Calculated properties

crystal	case	functional	remark	energy of the transition state less that on the clean surface, both relative to the gas [eV]
reaction H2* → 2 H* on Ru(0001) precovered with 1.9 dmpd per nm²	1.59 nm² cell, dmpd: 2,4-dimethylpentadienyl	r²SCAN+rVV10//rev-vdW-DF2	the same calculation in rev-vdW-DF2 missed its lab check on clean surfaces' barriers; the clean surface's cell may differ in width	0.34
MoCl$_{5}$* → MoCl$_{4}$* + Cl* on Mo(110) precovered with 10.7 NH/nm²	cell cross-section 1.12 nm^2	r²SCAN+rVV10//rev-vdW-DF2	the same calculation in rev-vdW-DF2 missed its lab check on clean surfaces' barriers; the barrier may be too high, as the path starts above the reactants' lowest state; the layer rearranges into a higher form than its reference, and a lower one may exist; the clean surface's value is doubtful	4.72